DFT results

DFT-r2SCAN gives B1 Bi1 Hf2 (P63/mmc, no. 194) a formation energy from the elements of -0.56 eV/atom. DFT-r2SCAN gives Mg2 Rh1 (Cmcm, no. 63) a formation energy from the elements of -0.40 eV/atom. r2SCAN+U gives A-site-ordered perovskite YbCu3Mn4O12 a formation energy from the elements of -1.79 eV/atom. DFT-r2SCAN predicts that Co1 Nb2 Rh5 (Amm2, no. 38) has a formation energy from the elements of -0.48 eV/atom. r2SCAN+U predicts that Ce1 K3 Nb2 O8 (P-3m1, no. 164) has a formation energy from the elements of -2.89 eV/atom. DFT-r2SCAN gives Al6 Pd2 Zn1 (C2/m, no. 12) a formation energy from the elements of -0.36 eV/atom. DFT-r2SCAN gives Ca1 Mg6 O8 Zn1 (P4/mmm, no. 123) a formation energy from the elements of -2.75 eV/atom. r2SCAN+rVV10 gives Br2 Cs1 Hg1 I1 (P21/m, no. 11) a formation energy from the elements of -1.10 eV/atom. DFT-r2SCAN gives Ir6 Mg5 Nb1 (Immm, no. 71) a formation energy from the elements of -0.49 eV/atom. DFT-r2SCAN gives Ni3 Y1 Zn9 (C2/m, no. 12) a formation energy from the elements of -0.29 eV/atom. DFT-r2SCAN gives La5 Y7 (C2/m, no. 12) a formation energy from the elements of 0.01 eV/atom. DFT-r2SCAN gives Au3 Ga1 Th2 (Pmm2, no. 25) a formation energy from the elements of -0.77 eV/atom.